Computed values

Crystal; Symmetry; System; Method; Remark; Result
Sc2PdGa3; P63/mmc; neutral Ga vacancy, 36-atom cell; r2SCAN; -; density of states within about 0.4 eV of the Fermi level 0.725 states/eV per atom
Cu3Zn; C2/m; neutral Zn vacancy, 32-atom cell; HSEsol; -; density of states within about 0.4 eV of the Fermi level 0.211 states/eV per atom
Al8C3N4; R-3m; bromine atom occupying a nitrogen lattice site (site 2 of 2), 25% Br-doped; PBEsol; -; density of states within about 0.4 eV of the Fermi level 0.120 states/eV per atom
AuCu3-type Al3U; -; tin atom occupying an aluminum lattice site, sublattice concentration 1/24; r2SCAN; not the ground state; "density of states within about 0.4 eV of the Fermi level 0.714 states/eV per atom; spin polarisation near the Fermi level 39.65 %; largest spin moment on one atom 2.274 μB"
rock-salt SSc; -; -; PBEsol; -; "density of states within about 0.4 eV of the Fermi level 0.519 states/eV per atom; shear modulus (Hill average) 57.95 GPa; Young's modulus (Hill average) 148.0 GPa; elastic constant C11 267.6 GPa; elastic constant C12 32.37 GPa; elastic constant C44 34.54 GPa"
WMn2; P63/mmc; Mo substituting for Mn (site 1 of 2), 1 in 24; r2SCAN; -; density of states within about 0.4 eV of the Fermi level 1.226 states/eV per atom
InRh3; I4/mmm; -; PBEsol; -; density of states within about 0.4 eV of the Fermi level 1.034 states/eV per atom
In2ZnZr3; P4/mmm; -; r2SCAN; -; density of states within about 0.4 eV of the Fermi level 0.645 states/eV per atom
Te4Ti5; I4/m; sodium atom occupying a titanium lattice site (12-fold site), sublattice concentration 1/15; r2SCAN; -; density of states within about 0.4 eV of the Fermi level 0.814 states/eV per atom
Ni2Sc2Si; Immm; gallium atom occupying a silicon lattice site, 16.7% Ga-doped; r2SCAN; -; density of states within about 0.4 eV of the Fermi level 0.690 states/eV per atom
Ge3La2Zn6; P-62m; -; HSEsol; -; density of states within about 0.4 eV of the Fermi level 0.118 states/eV per atom
Cu2Ni5Ti; I4/mmm; neutral copper vacancy defect, 32-site supercell; HSE06; -; density of states within about 0.4 eV of the Fermi level 0.441 states/eV per atom
AuRu2Y3; P4/mmm; -; r2SCAN; -; density of states within about 0.4 eV of the Fermi level 0.476 states/eV per atom
Sr2LaMg3Pd6Hg3; F222; -; AM05; -; density of states within about 0.4 eV of the Fermi level 0.430 states/eV per atom
Ag2Co5Ni3; P3m1; rhodium atom occupying a cobalt lattice site (site 5 of 5), 6.67% Rh-doped; rMS-RPBEl; -; "density of states within about 0.4 eV of the Fermi level 0.806 states/eV per atom; spin polarisation near the Fermi level -60.54 %; net spin moment of the cell 32.6 μB; largest spin moment on one atom 1.937 μB"
BW; C2/c; lead atom occupying a tungsten lattice site, sublattice concentration 1/14; GAM; -; density of states within about 0.4 eV of the Fermi level 0.401 states/eV per atom
NiSiP2; P-4m2; neutral Si-on-P antisite, 32-atom cell; PBEsol; -; density of states within about 0.4 eV of the Fermi level 0.387 states/eV per atom
CaIn5O8; F-43m; Sn substituting for In (4-fold site), 1 in 20; PBEsol; -; density of states within about 0.4 eV of the Fermi level 0.077 states/eV per atom
Ni3AuO; Pm-3m; Cl substituting for O, 1 in 7; HSE06; -; density of states within about 0.4 eV of the Fermi level 0.338 states/eV per atom
F6LiTc; Fm-3m; neutral lithium vacancy defect, 32-site supercell; PBEsol; -; density of states within about 0.4 eV of the Fermi level 1.013 states/eV per atom
Al3Cu; P-3m1; indium atom occupying an aluminum lattice site (site 5 of 7), 8.33% In-doped; r2SCAN-L; -; density of states within about 0.4 eV of the Fermi level 0.357 states/eV per atom
MoS3TaTe; P2/m; -; HSE06+D3(BJ); doubtful: the cells may differ in a second way, such as a distortion that only some of them made, so their differences needn't come from the stated change; density of states within about 0.4 eV of the Fermi level 0.296 states/eV per atom
Ge7Si2Sn3; C2; -; HSE06; -; density of states within about 0.4 eV of the Fermi level 0.020 states/eV per atom
Fe2Si3; P-3m1; neutral Si-on-Fe antisite, 30-atom cell; rev-vdW-DF2; -; density of states within about 0.4 eV of the Fermi level 0.426 states/eV per atom
Ti6PdIn; Pm-3; neutral Pd vacancy, 32-atom cell; PBEsol; -; density of states within about 0.4 eV of the Fermi level 1.310 states/eV per atom
Hf4Ru7Si6; Im-3m; -; PBEsol; -; density of states within about 0.4 eV of the Fermi level 0.644 states/eV per atom
Cu3Ni3S8; R-3m; neutral nickel vacancy defect, 28-site supercell; r2SCAN; -; density of states within about 0.4 eV of the Fermi level 0.648 states/eV per atom
Al6Ge2Pd; P31m; neutral palladium antisite on the aluminum site (11-fold site), 27-site supercell; HSE06; -; density of states within about 0.4 eV of the Fermi level 0.220 states/eV per atom
Nb4V2CN5; P3m1; S substituting for N (site 4 of 5), 1 in 20; PBEsol; -; density of states within about 0.4 eV of the Fermi level 0.382 states/eV per atom
Mo3N4Ti5; Pmm2; -; TM; -; density of states within about 0.4 eV of the Fermi level 0.647 states/eV per atom
1T-Te2Zr; -; yttrium atom occupying a zirconium lattice site, sublattice concentration 1/9; OFR2; -; density of states within about 0.4 eV of the Fermi level 0.243 states/eV per atom
AuSiSr; P-3m1; -; HSE06; -; density of states within about 0.4 eV of the Fermi level 0.558 states/eV per atom